First-principles data

| Compound | Space group | System | Method | Remark | Result |
|---|---|---|---|---|---|
| α-Al2O3 | - | Al-site Be (Be(Al)) | r2SCAN with HSE06 band edges + a polaron self-interaction correction | the host's gap may be too narrow; the carriers probably lie mostly on the host's atoms; this method missed its lab check | acceptor ionization energy (0/1-) 2.12 eV; transition level ε(0/1-) measured down from the CBM 5.98 eV |
| β-Si3N4 | P63/m | interstitial Rh, net spin 1 μB at charge +2 and 2 μB at charge +1 | DD-r2SCAN | - | transition level ε(2+/1+) measured from the VBM 0.83 eV; transition level ε(2+/1+) measured down from the CBM 6.12 eV |
| GaAl7N8 | Cm | As on Ga's site, an ordered alloy | G0W0@r2SCAN + r2SCAN relaxation energies | a charge may not be stable; the host's gap may be too narrow; not converged with the cell's size; not checked against measurements | acceptor ionization energy (0/1-) 4.96 eV; transition level ε(1-/2-) measured from the VBM 4.87 eV |
| InP | - | In-site Ca (Ca(In)) | DD-RSH-CAM | may be too deep; this method missed its lab check | acceptor ionization energy (0/1-) 0.23 eV; transition level ε(0/1-) measured down from the CBM 1.23 eV |
| wurtzite AlN | P63mc | C on Al's site, in its lowest form at each charge | DD-r2SCAN | not checked against measurements | transition level ε(1+/0) measured from the VBM 4.32 eV; pressure coefficient of the (+1/0) transition level relative to the valence band maximum 39 meV/GPa; rate of change with pressure of E_C − E_T for the (+1/0) level 5 meV/GPa |
| wurtzite BeO | P63mc | interstitial Mg | r2SCAN with HSE06 band edges | the carriers may be the host's own; a lower state may be missing; the guest may have taken a host atom's site; the host's gap may be too narrow; the carriers probably lie mostly on the host's atoms | transition level ε(2+/0) measured from the VBM 6.67 eV; transition level ε(2+/0) measured down from the CBM 2.90 eV |
| baddeleyite-type HfO2 | - | C interstitial (C(i)), M_tot = 1 μ_B at q = -1, M_tot = 0 μ_B at q = -2, metastable state at q = -1 | r2SCAN meta-GGA | one charge is never the lowest (negative U); this method missed its lab check | transition level ε(1-/2-) measured from the VBM 2.65 eV; transition level ε(1-/2-) measured down from the CBM 1.93 eV |
| zinc-blende AlP | - | P-site Sb (Sb(P)) | DD-RSH-CAM | not converged with the cell's size | transition level ε(1+/0) measured from the VBM 0.29 eV; donor ionization energy (1+/0) 2.20 eV |
| GaAs | - | Ga-site Zr (Zr(Ga)) | r2SCAN with HSE06 band edges | spin-orbit coupling matters here, and is left out; less sure for a partly filled d or f shell; this method missed its lab check | transition level ε(1+/0) measured from the VBM 1.06 eV; donor ionization energy (1+/0) 0.30 eV |
| 3R-MoS2 | R3m | Mo-site Ge (Ge(Mo)) | HSE06 hybrid DFT | - | acceptor ionization energy (0/1-) 0.19 eV; transition level ε(0/1-) measured down from the CBM 1.15 eV; transition level ε(1-/2-) measured from the VBM 0.64 eV; transition level ε(1-/2-) measured down from the CBM 0.70 eV |
| single Sn interstitial in amorphous SiOₓ, x = 1.5 | - | cell average, taking the minimum-energy configuration from each cell | PBEsol on r2SCAN geometries | not checked against measurements; the glass is a bond-switching model; charge or spin leaves the guest in some cells | transition level ε(1+/0) measured from the VBM 1.11 eV |
| zinc-blende Si0.5Ge0.5 | - | Si-site Ta (Ta(Si)), chemically ordered alloy, total spin moment of 0 μ_B in the +1 charge state and 1 μ_B in the 0 charge state, with the +1 state in a metastable geometry | DD-r2SCAN | - | transition level ε(1+/0) measured from the VBM 0.09 eV; donor ionization energy (1+/0) 1.01 eV |
| tausonite (SrTiO3) | - | Ti-site Si (Si(Ti)) | HSE06 hybrid DFT | the carriers may be the host's own; a charge may not be stable; the host's gap is unsure | transition level ε(2+/0) measured from the VBM 0.74 eV; transition level ε(2+/0) measured down from the CBM 2.59 eV |
| ordered Hf0.5Zr0.5O2 | Pc | C–N complex (C(O)–N(O)), atomically ordered alloy, global-minimum geometry for each charge state q | DD-r2SCAN | its two charges lie on unlike sites or axes; not checked against measurements | transition level ε(3+/1+) measured from the VBM 3.27 eV; pressure coefficient of the (+3/+1) transition level relative to the valence band maximum -7 meV/GPa; rate of change with pressure of E_C − E_T for the (+3/+1) level 20 meV/GPa |
| InAl7N8 | Cm | interstitial Co, an ordered alloy | G0W0@r2SCAN + r2SCAN relaxation energies | a lower state may be missing; less sure for a partly filled d or f shell; the host's gap may be too narrow; not converged with the cell's size; not checked against measurements | acceptor ionization energy (0/1-) 4.53 eV |
| ferroelectric LiTaO3 | - | F interstitial (F(i)) | G0W0@r2SCAN + r2SCAN relaxation energies | a lower state may be missing; the host's gap is unsure; the carriers probably lie mostly on the host's atoms; the guest may have taken a host atom's site; not converged with the cell's size; not checked against measurements | transition level ε(3+/2+) measured from the VBM 1.67 eV; transition level ε(2+/1+) measured from the VBM 1.30 eV |
| c-BN | - | B-site Cr (Cr(B)), most favourable atomic arrangement for each defect charge | HSE06 hybrid DFT | not checked against measurements | acceptor ionization energy (0/1-) 4.32 eV; pressure coefficient of the (0/-1) transition level relative to the valence band maximum 9 meV/GPa; rate of change with pressure of E_C − E_T for the (0/-1) level -5 meV/GPa |
| bixbyite In2O3 | Ia-3 | P interstitial (P(i)) | r2SCAN with HSE06 band edges | a lower state may be missing; an unsure finite-size correction; the host's gap may be too narrow | transition level ε(5+/3+) measured from the VBM 2.01 eV; transition level ε(5+/3+) measured down from the CBM 0.59 eV |
| oxygen-doped penta-PdSe2 monolayer, oxygen on the selenium site, free-standing | - | - | rev-vdW-DF2 | such values missed their lab check | acceptor ionization energy (0/1-) 1.64 eV; transition level ε(0/1-) measured down from the CBM -0.25 eV; Fermi-level position of the 0/-1 charge-state transition, with the vacuum level as zero -3.96 eV |
| substitutional defect Nb_Zr in an unsupported 1T-ZrS2 sheet one monolayer thick | - | - | r2SCAN+rVV10 + spin-orbit coupling | such values missed their lab check | transition level ε(1-/2-) measured from the VBM 1.86 eV; transition level ε(1-/2-) measured down from the CBM -0.36 eV; Fermi-level position of the -1/-2 charge-state transition, with the vacuum level as zero -4.90 eV |
| paratellurite (TeO2) | - | Te-site Mg (Mg(Te)) | DD-RSH-CAM | the host's gap may be too wide | transition level ε(0/2-) measured from the VBM 1.56 eV; transition level ε(0/2-) measured down from the CBM 3.37 eV |
| Ni interstitial in a-Si3N4 | - | cell average, taking the minimum-energy configuration from each cell | PBEsol on r2SCAN geometries | not checked against measurements; a learned potential made the glass; the guest binds to a flaw of the glass in some cells; charge or spin leaves the guest in some cells; this method may prefer other sites | acceptor ionization energy (0/1-) 1.96 eV |
| cristobalite-like GeSe2 | I-42d | interstitial C | HSE06 hybrid DFT | a lower state may be missing; the host's gap may be too narrow; this method missed its lab check | transition level ε(2+/0) measured from the VBM 0.47 eV; transition level ε(2+/0) measured down from the CBM 2.02 eV |
| 3C-SiC | - | vacancy–vacancy complex (V(C)–V(C)), most favourable atomic arrangement for each defect charge | HSE06 hybrid DFT | not checked against measurements | transition level ε(1+/0) measured from the VBM 1.81 eV; pressure coefficient of the (+1/0) transition level relative to the valence band maximum 4 meV/GPa; rate of change with pressure of E_C − E_T for the (+1/0) level -7 meV/GPa |